At the PET-OMAD-S (machine-learned potential) level, PtCuPS2 in Cmc21 (remark: without LO-TO splitting) shows a maximum zone-center phonon frequency (no LO-TO splitting) of 469 cm^-1.
At the hybrid DFT (HSE06) level, NiB in Cmcm (ε_[010] = -4.5%, uniaxial) (remark: without LO-TO splitting) shows a maximum zone-center phonon frequency (no LO-TO splitting) of 823 cm^-1.
At the DFT (PBEsol) level, Sn2GeC5 in Pm (remark: without LO-TO splitting) shows a maximum zone-center phonon frequency (no LO-TO splitting) of 1696 cm^-1.
According to DFT (PBEsol), MgPtCuTl in F-43m (remark: without LO-TO splitting) has a maximum zone-center phonon frequency (no LO-TO splitting) of 238 cm^-1.